Calculated properties

Crystal & Case & Theory & Remark & ΔE_ads (negative for stable adsorption) [eV] \\
\hline
adsorbed MoF5 on Mo(110) with preadsorbed CO at 10.7 per nm² & A = 1.12 nm² & r²SCAN+rVV10//rev-vdW-DF2 & the same calculation in rev-vdW-DF2 missed its lab check on clean surfaces & -1.80 \\